Calculated properties

LAK predicts that AlO in Imm2 ((010)-plane biaxial strain: -3%) has a volume of 14.2 Å3/atom.
HSE06 hybrid DFT predicts that AuMgCa2N in P4/mmm has a volume of 20.1 Å3/atom.
DFT (PBEsol) predicts that AlInTe2 in R3m has a volume of 27.3 Å3/atom.
HSE06 hybrid DFT predicts that Mo2C in Pbcn ((100)-plane biaxial strain: +0.5%) has a volume of 12.2 Å3/atom.
r²SCAN+D3(BJ) gives Sb4Se3 in R-3m a volume of 28.3 Å3/atom.
r2SCAN meta-GGA predicts that Fe4IrPd3 in P4/mmm has a volume of 13.7 Å3/atom.
DFT (PBEsol) predicts that YLaO2Te in I4mm ((001)-plane biaxial strain: -0.8%) has a volume of 19.9 Å3/atom.
DFT-LDA gives AlNa2H5 in P4/mmm a volume of 11.4 Å3/atom.